We ran r2SCAN meta-GGA on LiAm2RuO6 [P21/c] and found that its electrons per atom (filled shells, O 2p) is 4.8 and its band centre from the valence band top (filled shells, O 2p) is -3.92 eV.
When Ca3YIn2 [Pmc21, no. 26] is calculated with r2SCAN meta-GGA, the electrons per atom (filled shells, Y 4d) is 1.9, the band centre from the Fermi level (filled shells, Y 4d) is -1.16 eV, the electrons per atom (filled shells, In 5s) is 1.5, the band centre from the Fermi level (filled shells, In 5s) is -5.27 eV, the electrons per atom (filled shells, In 5p) is 3.3 and the band centre from the Fermi level (filled shells, In 5p) is -1.14 eV.
We ran r2SCAN meta-GGA on LaGd2Mg3Ir3 [Amm2] and found that its electrons per atom (filled shells, Gd 4f) is 7.1, its band centre from the Fermi level (filled shells, Gd 4f) is -5.18 eV, its electrons per atom (filled shells, Ir 5d) is 8.4 and its band centre from the Fermi level (filled shells, Ir 5d) is -2.36 eV.
When AgSb2 [P21/c] is calculated with r²SCAN+rVV10, the electrons per atom (filled shells, Ag 4d) is 9.9, the band centre from the valence band top (filled shells, Ag 4d) is -4.56 eV, the electrons per atom (filled shells, Sb 5s) is 1.7, the band centre from the valence band top (filled shells, Sb 5s) is -9.38 eV, the electrons per atom (filled shells, Sb 5p) is 3.4 and the band centre from the valence band top (filled shells, Sb 5p) is -2.99 eV.
When NdMgSn [I4/mmm, no. 139] is calculated with r2SCAN meta-GGA, the electrons per atom (filled shells, Nd 5d) is 2.4, the band centre from the Fermi level (filled shells, Nd 5d) is -1.56 eV, the electrons per atom (filled shells, Sn 5s) is 1.5, the band centre from the Fermi level (filled shells, Sn 5s) is -7.27 eV, the electrons per atom (filled shells, Sn 5p) is 3.4 and the band centre from the Fermi level (filled shells, Sn 5p) is -1.88 eV.
We ran r2SCAN meta-GGA on Ba3BiZr2O9 [P-3m1] and found that its electrons per atom (filled shells, Zr 4d) is 1.8, its band centre from the Fermi level (filled shells, Zr 4d) is -4.41 eV, its electrons per atom (filled shells, O 2p) is 5.1 and its band centre from the Fermi level (filled shells, O 2p) is -3.39 eV.
When RuAl4 [Cm, no. 8] is calculated with r2SCAN meta-GGA, the electrons per atom (filled shells, Ru 4d) is 7.7, the band centre from the Fermi level (filled shells, Ru 4d) is -3.16 eV, the electrons per atom (filled shells, Al 3p) is 2.1 and the band centre from the Fermi level (filled shells, Al 3p) is -4.63 eV.
We ran r2SCAN meta-GGA on Ti6ZnSe2 [P-62m, no. 189] and found that its electrons per atom (filled shells, Ti 3d) is 3.1, its band centre from the Fermi level (filled shells, Ti 3d) is -1.62 eV, its electrons per atom (filled shells, Zn 3d) is 9.9, its band centre from the Fermi level (filled shells, Zn 3d) is -7.60 eV, its electrons per atom (filled shells, Se 4p) is 4.5 and its band centre from the Fermi level (filled shells, Se 4p) is -5.98 eV.